Calculated properties

When TiO2 (anatase, I41/amd) is measured, the electron affinity is 4.1 eV (conduction band minimum relative to vacuum). DFT-PBEsol predicts that the (110) surface of anatase TiO2 in I41/amd (4.0 Å film) has an electron affinity χ of 4.12 eV. DFT-PBE gives YInGe₂O₇ in No. 5 a me* of 0.34 m₀. RPBE gives CoAg in No. 187 a net magnetic moment μ of 0.88 Bohr magnetons per atom. rev-vdW-DF2 predicts that a sheet of GeSb2Te4 in R3m (2 layers) (remark: doubtful) has a work function Φ of 5.29 eV.